MACE-MPA-0 (machine-learned potential) gives the RhBa2(001) surface (P4_2/mnm, tetragonal) (11.4 Å thick) a surface energy per unit area of 0.4 J m⁻².

PBEsol+D3 predicts that the (001) surface of BaMg2Au (Cmcm) (16.8 Å film) (remark: doubtful: it includes the strain energy of another functional's geometry) has a surface energy per unit area of 1.0 J m⁻².

rev-vdW-DF2 gives the AlAgYLa(110) surface (P4mm, tetragonal) (5.0 Å thick) (remark: doubtful: it includes the strain energy of another functional's geometry) a surface energy per unit area of 1.1 J m⁻².

r2SCAN+SOC predicts that the NbCs2Cl4I2(100) surface (I4/mmm, tetragonal) (3.9 Å thick) (remark: doubtful: it includes the strain energy of another functional's geometry) has a surface energy per unit area of 0.1 J m⁻².

HSE06 gives the full-Heusler BiAuSr2(110) surface (13.9 Å thick) a surface energy per unit area of 0.5 J m⁻².

PET-OMAD-S (machine-learned potential) predicts that the SnZr3(111) surface (Pm-3m, cubic) (12.7 Å thick) has a surface energy per unit area of 1.5 J m⁻².

r²SCAN gives the Fe7Mn(100) surface (I4/mmm, tetragonal) (9.9 Å thick) (remark: doubtful) a surface energy per unit area of 2.4 J m⁻².

vdW-DF3-opt2 gives the IrNaS2(10-10) surface (P-3m1, trigonal) (9.4 Å thick) a surface energy per unit area of 1.0 J m⁻².

HSE12 predicts that the Ru2LaGeSi(100) surface (I4mm, tetragonal) (8.5 Å thick) (remark: doubtful: it includes the strain energy of another functional's geometry) has a surface energy per unit area of 2.2 J m⁻².

r²SCAN predicts that the (110) surface of CaLaZnIn (F-43m) (10.7 Å film) has a surface energy per unit area of 0.8 J m⁻².

r2SCAN+D3(BJ) gives the monoclinic fergusonite lutetium niobate(110) surface (14.0 Å thick) (remark: doubtful: it includes the strain energy of another functional's geometry) a surface energy per unit area of 1.5 J m⁻².

HISS gives the MnYCsBr6(11-20) surface (P312, trigonal) (3.5 Å thick) (remark: doubtful: it includes the strain energy of another functional's geometry) a surface energy per unit area of 0.1 J m⁻².